Computed values

With r2SCAN, we obtain for Mo$_{3}$W$_{3}$Si$_{2}$ (R-3) ((2+2) SL) a ΔH$_{f}$ of -0.2 eV per atom.

Calculations on ZrMnCoSn (F-43m) with RPA@PBEsol (remark: doubtful: it includes the strain energy of another functional's geometry) yield a ΔH$_{f}$ of -0.3 eV per atom.

With PBEsol, we obtain for CuAl2-type Ta$_{2}$Ni (I4/mcm) a ΔH$_{f}$ of -0.2 eV per atom.

Calculations on an isolated sheet of SnGeTe$_{2}$ with vdW-DF2 (remark: doubtful: it includes the strain energy of another functional's geometry) yield a ΔH$_{f}$ of 0.0 eV per atom.

Calculations on TiCoB$_{3}$ (Cmcm) with r²SCAN+rVV10 yield a ΔH$_{f}$ of -0.8 eV per atom.

Calculations on SrCaIr$_{2}$ (Pmc2$_{1}$) with LDA (remark: doubtful: it includes the strain energy of another functional's geometry) yield a ΔH$_{f}$ of -0.1 eV per atom.

With HSE06, we obtain for Li$_{4}$SiGeTe$_{6}$ (Pmm2) ((1+1) SL) a ΔH$_{f}$ of -0.6 eV per atom.

With rev-vdW-DF2, we obtain for HfZrI$_{4}$Cl$_{2}$ (Pm) ((2+2) SL) a ΔH$_{f}$ of -1.5 eV per atom.

With MACE-MPA-0 (machine-learned potential), we obtain for Mg$_{4}$Ag$_{6}$InHg (P2/m) ((1+1) SL) a ΔH$_{f}$ of -0.2 eV per atom.

Calculations on Ir$_{2}$Pb$_{3}$ (P-3m1) with PBEsol yield a ΔH$_{f}$ of 0.3 eV per atom.

Calculations on BaSrCaMgCd$_{2}$Sb$_{2}$As$_{2}$ (Cm) ((1+1) SL) with PBEsol+D3 (remark: doubtful: it includes the strain energy of another functional's geometry) yield a ΔH$_{f}$ of -0.8 eV per atom.

Calculations on W$_{2}$BC$_{2}$ (Imm2) with optPBE-vdW yield a ΔH$_{f}$ of 0.5 eV per atom.

Calculations on BaCaAg4Ge4 (P4/mmm) (1 + 1 superlattice) with r2SCAN yield a ΔH$_{f}$ of -0.3 eV per atom.

With PBEsol, we obtain for FeNiPd3Au (Pmma) (2 + 2 superlattice) a ΔH$_{f}$ of 0.0 eV per atom.

Calculations on D022 TiAl$_{3}$ with RPA@r²SCAN yield a ΔH$_{f}$ of -0.4 eV per atom. As measured, TiAl3 (I4/mmm) has a formation enthalpy of -0.369 eV/atom.

Calculations on AlB2-type LuB2 (P6/mmm) with r2SCAN yield a ΔH$_{f}$ of -0.8 eV per atom.

With PBEsol, we obtain for Ga2TeSSe (Cc) a ΔH$_{f}$ of -0.5 eV per atom.

Calculations on W4BC (Pca21) (2 + 2 superlattice) with OFR2 (remark: doubtful: it includes the strain energy of another functional's geometry) yield a ΔH$_{f}$ of -0.1 eV per atom.

Calculations on Ir$_{2}$Ni$_{3}$ (I4/mmm) with r2SCAN (remark: doubtful: it includes the strain energy of another functional's geometry) yield a ΔH$_{f}$ of 0.1 eV per atom.

With r²SCAN+SOC, we obtain for YLu (P-6m2) (1 + 1 superlattice) a ΔH$_{f}$ of 0.0 eV per atom.

With SevenNet-l3i5 (machine-learned potential), we obtain for Hf$_{3}$Zr$_{3}$Pt$_{4}$Ni$_{2}$ (Pm) ((1+1) SL) a ΔH$_{f}$ of -0.9 eV per atom.

With r2SCAN, we obtain for CaMgPb2P4 (P2221) (2 + 2 superlattice) a ΔH$_{f}$ of -0.3 eV per atom.

Calculations on ScInAl2Sb4 (P3m1) (1 + 1 superlattice) with MS0 (remark: doubtful: it includes the strain energy of another functional's geometry) yield a ΔH$_{f}$ of -0.2 eV per atom.

With rMS-RPBEl, we obtain for BaSrC$_{4}$ (Cm) ((1+1) SL) a ΔH$_{f}$ of -0.1 eV per atom.